Simulation summary

[PBEsol] LiBaBi (P-6m2): formation energy per atom = -0.83 eV atom⁻¹
[G0W0+BSE] ordered Ga0.25Al0.75N (#215), (001) in-plane biaxial strain of +1.5%, no out-of-plane cell relaxation: BSE refractive index at 589 nm = 2.264
[PBEsol] hcp Ru (#194), -1.5% [0001] uniaxial strain (remark: doubtful): energy difference ΔE with respect to the unstrained lattice = 5.918 meV per atom
[HSE06] Nb3Pd (#223), lattice fixed to that of V3Pd: calculated band gap = 0.00 eV
[SG4] IrPdIn (#12): volume per atom = 15.9 Å^3/atom
[PBEsol] Tl2ZrCl4IBr (#8), (001)-plane biaxial strain: +4.5%: energy difference ΔE with respect to the unstrained lattice = 8.165 meV per atom, average in-plane stress (tensile positive) = 0.829 GPa
[HSEsol] MgCdSnS3 (P3m1): calculated minimum direct energy gap = 1.695 eV
[r2SCAN] Ga4NPAs2 (#82): ρ_calc = 5.267 g/cm^3, nearest-neighbor distance averaged over all atoms = 2.157 Å, lattice parameter a = 5.334 Å, c-axis length = 10.50 Å, mean radius of the first coordination shell around the gallium site = 2.004 Å
[PET-OMat-S (machine-learned potential)] Rh3Ni (P-6m2) (remark: not the ground state): bulk elastic modulus = 223 GPa
[r2SCAN] AgAl7 (Fmmm): bulk resistivity at room temperature = 5.6 micro-ohm cm
[PET-OMat-S (machine-learned potential)] Ir4Mg3In5 (#215): formation energy per atom = -0.20 eV atom⁻¹
[r2SCAN] CaAg2SiTe4 (#121): volume per atom = 33.1 Å^3/atom
[rev-vdW-DF2] NbCu2Pt (#123): density of states N(E) averaged over approximately E_F ± 0.2 eV = 1.214 states/eV per atom, mean magnitude of the group velocity on the Fermi surface = 3.096 10⁵ m/s
[BEEF-vdW] Nb4Mn (I4/m): volume per atom = 16.7 Å^3/atom
[TM] ordered Ba0.25Ca0.75Se (#65): directionally averaged hole effective mass (harmonic mean) = 0.474 mₑ
[r2SCAN+D3(BJ)] ZrTe2 (#186), lattice fixed to that of TiTe2: lowest optical phonon frequency at Γ (imaginary shown as negative) = 27.81 cm^-1